First-principles data

When a Br_S center in Ag2Al2STe3 in C2 (substituted fraction x = 1/4) is calculated with r2SCAN, the lattice constant a is 13.34 Å, the lattice constant b is 6.270 Å, the lattice constant c is 6.232 Å, the mean distance from the doped site to its 4 nearest neighbours is 2.796 Å and the change in volume per atom is 2.615 %.
When ordered Hf0.5Ti0.5Au in C2/m is calculated with PBEsol, the net moment is 0.3 μB/atom.
When Pt substituting for Ti (site 2 of 3) in TiTaO4 in Cmm2 (1 in 6) is calculated with BEEF-vdW, the density of states within about 0.4 eV of the Fermi level is 0.323 states/eV per atom, the spin polarisation near the Fermi level is 48.22 %, the net spin moment of the cell is 3.596 μB and the largest spin moment on one atom is 0.717 μB.
We ran HSE06 on the (10-10) surface of iron arsenide (Fe3As) in P6_3/mmc (13.0 Å thin film) and found that its net moment is 2.1 μB/atom.
We ran PBEsol on Cu12GaGe3 in Fmm2 and found that its energy of formation is -0.1 eV/atom.
When a neutral vanadium-on-W antisite in Zr-V-W compound ZrV4W in F-43m (supercell size: 24 atoms, reference: pure elements) is calculated with vdW-DF (remark: doubtful: it includes the strain energy of another functional's geometry), the defect formation energy is 0.6 eV.
We ran r2SCAN on a neutral Ba vacancy (site 1 of 4) in Ba8SrPt4 in P-1 (26-atom cell) and found that its density of states within about 0.4 eV of the Fermi level is 0.690 states/eV per atom.
We ran r2SCAN on Si substituting for Al in Pt3Al in Pm-3m (1 in 8) and found that its substitution energy is 1.4 eV.
We ran r2SCAN on molybdenum cobalt silicide (MoCo3Si4) in R3 and found that its volume is 12 Å³/atom.
When a neutral Pd-on-Cu antisite in LaPd8Cu4 in C2/m (26-atom cell, from the pure elements) is calculated with r2SCAN+SOC (remark: doubtful: it includes the strain energy of another functional's geometry), the defect formation energy is 0.3 eV.
When the (101) surface of Ru-Cu-Al compound Ru4CuAl5 in P4/m (11.0 Å thin film) is calculated with HSE06 (remark: doubtful: it includes the strain energy of another functional's geometry), the surface energy is 2.8 J/m2.
When Ag4Hg2Ge2TeS3Se4 in P1 is calculated with PBEsol, the density is 6.290 g/cm³, the mean distance to the nearest neighbour is 2.412 Å, the lattice constant a is 7.176 Å, the lattice constant b is 7.191 Å, the lattice constant c is 8.225 Å and the mean distance from S to its 4 nearest neighbours is 2.466 Å.
When a Li_Zn center in Mg2ZnBN3 in P6_3/mmc (substituted fraction x = 1/6) is calculated with r2SCAN, the lattice constant a is 3.440 Å, the lattice constant c is 16.45 Å, the mean distance from the doped site to its 3 nearest neighbours is 2.046 Å and the change in volume per atom is -0.448 %.
We ran PBEsol0 on RbKH2I4 in I422 and found that its bulk modulus is 10 GPa.
When a neutral Au_K center (site 3 of 3) in rubidium potassium gold phosphide (RbK3Au2P2) in Pm (supercell size: 32 atoms, reference: pure elements) is calculated with HSE06 (remark: doubtful: it includes the strain energy of another functional's geometry), the defect formation energy is 1.2 eV.
When a neutral V_O center (site 2 of 8) in strontium calcium tin oxide (Sr3CaSn4O12) in Pm (supercell size: 40 atoms, reference: pure elements) is calculated with HSE06, the defect formation energy is 4.6 eV.